First-principles data

With optB88-vdW//rev-vdW-DF2, we obtain for the reaction N2H4* → 2 NH2* on Ir(111) precovered with 1.9 hfac per nm² (1.61 nm² cell, hfac: hexafluoroacetylacetonate) (remark: the same calculation in rev-vdW-DF2 missed its lab check on clean surfaces' barriers; the barrier may be too low, as DFT didn't follow the whole path; any barrier to entering the layer is left out) an energy of the transition state relative to the gas-phase reactant of -1.86 eV.

Calculations on a C atom (bonded to O and 2 C, and to O of the surface) of intact adsorbed hexafluoroacetylacetone (enol) on bare monoclinic-phase HfO$_2$ (001) substrate (adsorption density 0.95 nm⁻²) with r2SCAN ΔSCF on r2SCAN+rVV10 geometries (remark: not checked against measurements; the surface is metastable, as it has a lower form; at best metastable, as a reacted form is lower; a bond of the surface opens) yield a core-level C 1s binding-energy shift (relative to C bonded to O and 2 C in gaseous Hhfac, 1.31, 1.36 and 1.52 Å from its heavy neighbours) of 0.11 eV, an initial-state part of the C 1s shift (relative to C bonded to O and 2 C in gaseous Hhfac, 1.31, 1.36 and 1.52 Å from its heavy neighbours) of 1.10 eV and a final-state (screening) part of the C 1s shift (relative to C bonded to O and 2 C in gaseous Hhfac, 1.31, 1.36 and 1.52 Å from its heavy neighbours) of -0.99 eV.